When YNb$_{2}$B$_{6}$ (yttrium niobium boride) (P6/mmm) is calculated with HSE06 (remark: doubtful: it includes the strain energy of another functional's geometry), the formation enthalpy is -0.78 eV per atom.
We ran PBEsol+D3(BJ) on CaMg2As2 (P-3m1) (remark: doubtful: it includes the strain energy of another functional's geometry) and found that its formation enthalpy is -0.94 eV per atom.
We ran r2SCAN on BaCu$_{2}$F$_{2}$S$_{2}$Sr (P4mm) and found that its formation enthalpy is -2.30 eV per atom.
When BaCa$_{2}$F$_{6}$ (barium calcium fluoride) (Immm) is calculated with optB88-vdW, the formation enthalpy is -4.23 eV per atom.
When SrSnO$_{3}$ (strontium tin oxide) (Cmcm) is calculated with LDA (remark: doubtful: it includes the strain energy of another functional's geometry), the formation enthalpy is -2.62 eV per atom.
We ran r²SCAN+D4 on GaAlB3N5 (R3m) and found that its formation enthalpy is -0.92 eV per atom.
We ran r2SCAN on AgSc3As2Se2 (P-4m2) and found that its formation enthalpy is -1.13 eV per atom.
We ran r²SCAN+SOC on ordered HgSe$_{0.6}$Te$_{0.4}$ (R3m) and found that its formation enthalpy is -0.25 eV per atom.
When CsRbPb$_{2}$Br$_{6}$ (cesium rubidium lead bromide) (Pmn2$_{1}$) is calculated with PBEsol, the formation enthalpy is -1.41 eV per atom.
We ran GAM on Cd$_{2}$Hg$_{2}$MgS$_{6}$Zn (Cm) and found that its formation enthalpy is -0.45 eV per atom.
When Cd$_{3}$MgS$_{2}$Se$_{2}$ (R3m) is calculated with optB86b-vdW, the formation enthalpy is -0.81 eV per atom.
We ran PBEsol on C$_{2}$GaTi$_{3}$ MAX phase and found that its formation enthalpy is -0.90 eV per atom.